Ca3N8NbTa3 (R-3m, #166) | HSE06 | calculated band gap with spin-orbit coupling 0.00 eV
HfTiMoCu (P4mm) | r2SCAN | calculated band gap with spin-orbit coupling 0.00 eV
AsSbTe2Y4 (P2/m, #10) | r2SCAN+rVV10 | calculated band gap with spin-orbit coupling 0.00 eV
BaIr3Ga2 (P6/mmm) | r2SCAN | calculated band gap with spin-orbit coupling 0.00 eV
AuPtW (P4/nmm, #129) | r2SCAN | calculated band gap with spin-orbit coupling 0.00 eV
La3CSb (P63/mmc) | r2SCAN+rVV10 | calculated band gap with spin-orbit coupling 0.00 eV
AuIn3Sr3 (C2/m, #12) | r2SCAN | calculated band gap with spin-orbit coupling 0.00 eV
Ag2Au6Pt (C2/m, #12) | r2SCAN | calculated band gap with spin-orbit coupling 0.00 eV
GeIrNb (Pnma, #62) | HSE06 | calculated band gap with spin-orbit coupling 0.00 eV
AuInSr2 (P4/mmm, #123) | r2SCAN | calculated band gap with spin-orbit coupling 0.00 eV
Co2La6Pt (P-31m, #162) | r2SCAN+rVV10 | calculated band gap with spin-orbit coupling 0.00 eV
Ca7O2Sn3 (Cmmm, #65) | HSE06 | calculated band gap with spin-orbit coupling 0.00 eV
Ni3Pt5 (Cmmm, #65) | r2SCAN | calculated band gap with spin-orbit coupling 0.00 eV
In2PtTi (Cmcm, #63) | r2SCAN | calculated band gap with spin-orbit coupling 0.00 eV
TiRuPt (Cm) | r2SCAN | calculated band gap with spin-orbit coupling 0.00 eV
HfNbP2Si2 (P4mm, #99) | r2SCAN | calculated band gap with spin-orbit coupling 0.00 eV